Simulation summary

[PET-MAD-S 1.6 (machine-learned potential)] W2Ti2CuAl3 in P4mm, no. 99: modulus of rigidity (Hill average) = 70.01 GPa, E_VRH = 182.6 GPa, C11 = 210.6 GPa, C12 = 123.4 GPa, C13 = 125.4 GPa, C33 = 228.7 GPa
[PET-OMat-S (machine-learned potential)] ZrHf2W in P4/mmm, no. 123: modulus of rigidity (Hill average) = 29.09 GPa, E_VRH = 79.63 GPa, C11 = 160.6 GPa, C12 = 85.71 GPa, C13 = 79.98 GPa, C33 = 114.0 GPa
[PET-OMAD-S (machine-learned potential)] ZnCd3C4N8 in R-3m, no. 166: modulus of rigidity (Hill average) = 25.13 GPa, E_VRH = 69.46 GPa, C11 = 120.8 GPa, C12 = 60.91 GPa, C13 = 78.67 GPa, C33 = 274.8 GPa
[DFT-PBEsol] Li2AlRhO4 in P2/m: modulus of rigidity (Hill average) = 78.48 GPa, E_VRH = 198.4 GPa, Poisson's ratio νH in the Hill approximation = 0.264, isotropic aggregate VP = 7.027 km s⁻¹, polycrystalline transverse sound velocity = 3.980 km s⁻¹
[MACE-MPA-0 (machine-learned potential)] Ti4HfC4 in I4/m, no. 87: modulus of rigidity (Hill average) = 152.5 GPa, E_VRH = 373.1 GPa, C11 = 433.1 GPa, C12 = 107.3 GPa, C13 = 115.1 GPa, C33 = 483.0 GPa
[PET-MAD-S 1.6 (machine-learned potential)] Ga2Al3P2Bi3 in R3m: modulus of rigidity (Hill average) = 30.44 GPa, E_VRH = 77.02 GPa, C11 = 97.23 GPa, C12 = 33.45 GPa, C13 = 28.97 GPa, C33 = 115.2 GPa
[GFN1-xTB (tight binding)] Al3PAs2 in Cmc21, no. 36: modulus of rigidity (Hill average) = 31.69 GPa, E_VRH = 82.31 GPa, Poisson's ratio νH in the Hill approximation = 0.299, Vickers hardness (empirical model) = 4.785 GPa, isotropic aggregate VP = 5.724 km s⁻¹, polycrystalline transverse sound velocity = 3.066 km s⁻¹
[DFT-PBEsol] HfScCu in P4/mmm, no. 123: modulus of rigidity (Hill average) = 35.69 GPa, E_VRH = 95.62 GPa, C11 = 146.5 GPa, C12 = 64.46 GPa, C13 = 86.81 GPa, C33 = 125.8 GPa
[SevenNet-l3i5 (machine-learned potential)] Sr2IrGa in R3m, no. 160: modulus of rigidity (Hill average) = 4.07 GPa, E_VRH = 11.12 GPa, C11 = 61.88 GPa, C12 = 44.22 GPa, C13 = 1.31 GPa, C33 = 3.37 GPa
[PET-OMAD-S (machine-learned potential)] CaZn2GaAl in I-4m2, no. 119: modulus of rigidity (Hill average) = 36.64 GPa, E_VRH = 91.73 GPa, C11 = 99.30 GPa, C12 = 33.61 GPa, C13 = 45.82 GPa, C33 = 108.2 GPa
[Stillinger-Weber (force field)] CdHg5S2Se4 in P1, no. 1: modulus of rigidity (Hill average) = 22.47 GPa, E_VRH = 59.51 GPa, maximum zone-centre vibrational frequency of the computational cell = 344.5 cm^-1, mixing energy relative to Cd3SSe2 and Hg3SSe2 in the Cc structure = 0.935 meV per atom, Poisson's ratio νH in the Hill approximation = 0.324, isotropic aggregate VP = 3.357 km s⁻¹
[PET-MAD-S 1.6 (machine-learned potential)] Fr2CsK3Br6 in C2/m: modulus of rigidity (Hill average) = 6.37 GPa, E_VRH = 16.17 GPa, maximum zone-centre vibrational frequency of the computational cell = 113.2 cm^-1, mixing energy relative to FrKBr2 and CsKBr2 in the R-3m structure = -3.763 meV per atom, Poisson's ratio νH in the Hill approximation = 0.269, isotropic aggregate VP = 2.319 km s⁻¹